Computed values

Crystal	Space group	Case	Method	Remark	Result
monoclinic hafnium(IV) oxide	P21/c, #14	Sc replacing Hf next to Y replacing Hf (Sc_Hf–Y_Hf)	PBE0	the host may rearrange around Sc_Hf–Y_Hf(+2); the host may rearrange around Sc_Hf(+1); the host may rearrange around Y_Hf(+1)	pair binding energy (Sc_Hf^+1 + Y_Hf^+1 ⇌ (Sc_Hf–Y_Hf)^+2, isolated defects minus complex) 1.17 eV
low quartz (silicon(IV) oxide)	-	Mg replacing Si next to Li at an interstitial site (Mg_Si–Li_i)	PBE0	-	pair binding energy (Mg_Si^-1 + Li_i^+1 ⇌ (Mg_Si–Li_i)^0, isolated defects minus complex) 1.73 eV; pair binding energy (Mg_Si^-2 + Li_i^+1 ⇌ (Mg_Si–Li_i)^-1, isolated defects minus complex) 2.75 eV
alpha-aluminum(III) oxide	R-3c, #167	C replacing O next to Cu at an interstitial site (C_O–Cu_i)	hybrid DFT (HSE06)	the host may rearrange around C_O–Cu_i(-3); the host may rearrange around Cu_i(-1); a level of C_O–Cu_i may be missing	pair binding energy (Fermi level at the conduction band minimum, isolated defects minus complex) 0.89 eV
β-gallium sesquioxide	C2/m, #12	S replacing O next to Si replacing Ga (S_O–Si_Ga)	PBE0	-	pair binding energy (S_O^+2 + Si_Ga^+1 ⇌ (S_O–Si_Ga)^+3, isolated defects minus complex) -1.23 eV; pair binding energy (S_O^0 + Si_Ga^+1 ⇌ (S_O–Si_Ga)^+1, isolated defects minus complex) -0.49 eV
monoclinic ordered Hf0.5Zr0.5O2	Pc, #7	La replacing Hf next to La replacing Hf (La_Hf–La_Hf), alloy in an ordered configuration	DFT (r2SCAN)	the host may rearrange around La_Hf–La_Hf(0); La_Hf–La_Hf can rearrange into a lower defect	pair binding energy (La_Hf^0 + La_Hf^0 ⇌ (La_Hf–La_Hf)^0, isolated defects minus complex) 0.06 eV
4H-SiC	P63mc	N on C's site next to Sc on Si's site	DFT (r2SCAN)	-	pair binding energy (N_C^+1 + Sc_Si^-1 ⇌ (N_C–Sc_Si)^0, isolated defects minus complex) 1.44 eV
monoclinic zirconium(IV) oxide	P21/c, #14	C replacing O next to H at an interstitial site (C_O–H_i)	PBE0	C_O–H_i(+5) may not be converged; the host may rearrange around C_O(+4)	pair binding energy (C_O^+4 + H_i^+1 ⇌ (C_O–H_i)^+5, isolated defects minus complex) 0.06 eV